Compound & Space group & System & Functional & Result \\
\hline
Y$_3$Ni$_2$Si$_2$I & P6$_3$/mmc, hexagonal & - & r2SCAN meta-GGA & magnetization M 0.0 Bohr magnetons per atom \\
Ba$_2$LaIn$_4$B$_4$N$_4$ & P$\bar{6}$m2, hexagonal & - & r2SCAN meta-GGA & ρ 5.10 g/cm³; E$_{compound}$ − E$_{competing}$ phases 110 meV/atom; atomisation energy per atom 5.07 eV atom⁻¹; electronic density of states at the Fermi level N(E$_F$) 0.40 per eV per atom \\
AlCrO$_3$ & R$\bar{3}$, rhombohedral & (01$\bar{1}$2)-oriented surface, slab: large & the study of adsorption in HSE06 (starting from r²SCAN's structures) & HSE06 adsorption energy of OH 1.21 eV \\
LiZn$_2$O$_2$(OH) & Cmc2$_1$, orthorhombic & - & r²SCAN+D4 & formation energy from the elements -1.6 eV atom⁻¹ \\
Ti$_{18}$O$_{17}$N$_{13}$ & Amm2, orthorhombic & (011)-oriented surface & r2SCAN meta-GGA & specific surface energy 1.2 J m⁻² \\
RbAlTh$_2$Ti$_2$O$_{10}$ & P2$_1$/c, monoclinic & - & DFT (PBEsol) & modulus of rigidity 43 GPa; Young's modulus (Y) 111 GPa \\
Nb29N49 & Cm & - & DFT (PBEsol) & bulk modulus B 199 GPa \\
B2 VRu & Pm-3m & - & r2SCAN meta-GGA & modulus of rigidity 100 GPa; Young's modulus (Y) 264 GPa \\
AuBO$_3$ & P2$_1$/m, monoclinic & - & r²SCAN+rVV10 & bulk modulus B 67 GPa \\
Ti$_2$V$_2$SnC$_3$ & P6$_3$/mmc, hexagonal & - & r2SCAN meta-GGA & modulus of rigidity 105 GPa; Young's modulus (Y) 262 GPa \\
Sr3CdB8S16 & P2 & - & HSE06 hybrid DFT & calculated band gap including spin-orbit coupling 2.79 eV \\
AgAlF$_6$ & R$\bar{3}$, rhombohedral & - & r2SCAN meta-GGA & bulk modulus B 47 GPa \\
Ca$_5$Te$_3$ & I4/mmm, tetragonal & - & r²SCAN+rVV10 & volume per atom 36 Å³/atom \\
Zn$_3$As$_2$O$_6$ & Pbam, orthorhombic & - & DFT (PBEsol) & magnetization M 0.0 Bohr magnetons per atom \\
MgZn2O3 & P63mc & (10-10) surface & r2SCAN meta-GGA & r2SCAN E$_{ads}$(H$_2$, molecular) -0.22 eV \\
Co$_2$AuGe$_4$ & R$\bar{3}$m, rhombohedral & - & r2SCAN meta-GGA & formation energy from the elements 0.0 eV atom⁻¹ \\